r²SCAN+rVV10 run on monoclinic Si2Te2SeS in #5, (001)-oriented surface finished: valence band maximum below the vacuum level = 5.18 eV
r2SCAN meta-GGA run on orthorhombic Ca5Sn2 in #66, (131)-oriented surface finished: valence band maximum below the vacuum level = 2.23 eV